{"compound": "[Co(C4H2O4)(H2O)5](aq)", "system": "octahedral, quartet, ligand bound by 1 carboxyl O; ligand, in any protonation state: maleate", "method": "ωB97M-V/SMD//B3LYP-D4 with no outer waters", "ligand carboxyl O–Co Wiberg bond order": 0.20, "lowest Co–H2O bond order (Wiberg)": 0.15, "highest Wiberg bond index (WBI) between Co and a coordinated water molecule": 0.16}
{"compound": "pristine (100) surface of TiN", "system": "bis(ethylcyclopentadienyl)ruthenium adsorbed on a full inhibitor layer of acetylacetone (enol) (bound by Hacac → C5H7O2* + ½ H2; 3.4 per nm²), 1.78 nm² cell, gas at 10 Pa", "method": "transition-state theory on optB88-vdW//r²SCAN+rVV10", "remark": "not checked against measurements; its electronic state is in doubt; with estimated vibrations", "log10 of the equilibrium fractional coverage by the intact molecule at 250 °C, ignoring reactions": -7.7}
{"compound": "pristine (110) facet of Mo", "system": "ordered monolayer of the sulfonic acid C4H10O3S (R-SO3H → RSO3* + ½ H2, R = butyl)", "method": "BEEF-vdW on rev-vdW-DF2 geometries", "remark": "this kind of calculation missed its lab check", "packing density with the lowest energy per molecule among 3.58, 4.09 and 4.77 [molecules/nm²]": 4.09}
{"compound": "Au3 cluster on freestanding monolayer MoS2 with one in 16 top S atoms missing", "system": "unreacted with the surface", "method": "r²SCAN+rVV10", "remark": "this method missed its lab check; the flat form isn't level", "energy of the heaped or upright form less the flat-lying form [eV]": -0.26}
{"compound": "gaseous SiEt3", "system": "name: triethylsilicon", "method": "ωB97X-D3(BJ)", "zero-point vibrational energy [eV]": 5.391}
{"compound": "clean (0001) face of Al2O3 in the alpha phase", "system": "Hf atom (in Cl2Hf; bonded to 2 Cl, and to 4 O of the surface) of the adsorbed product of the step HfCl3* → HfCl2* + Cl* (earlier: HfCl4 dissociates at its bond to Cl), coverage 0.73 per nm²", "method": "r²SCAN ΔSCF on r²SCAN+rVV10 geometries", "remark": "its lab check passed, but had no case like this; its calibration, in a metal, may not carry over; the product may have lower forms; less sure for a transition metal in a compound", "EB(Hf 4f7/2) (adsorbate-free surface E_vac = 0, calibrated to one experimental line) [eV]": 22.56}
{"compound": "Al-doped 3C-SiC (F-43m) with 3.12% of the Si sites substituted (1.5×10²¹ cm⁻³)", "system": "periodic array of neutral dopants, at the undoped r2SCAN lattice, no spin-orbit coupling", "method": "LAK on r²SCAN geometries", "remark": "the same calculation in HSE06 missed its lab check", "calculated band gap change of the undoped host at the same hole concentration in a jellium background [eV]": 0.041, "optical mass of the pristine host at the same hole density with compensating jellium [m₀]": 0.713, "ħω_p (unscreened, undoped host with jellium background, equal hole density) [eV]": 1.71}
{"compound": "Ru", "space_group": "P63/mmc", "system": "randomly placed interstitial C atoms, 6.2 per 100 lattice sites", "method": "r²SCAN on PBEsol geometries", "approx. Ru share of PDOS(EF) [%]": 99, "approx. C share of PDOS(EF) [%]": 1}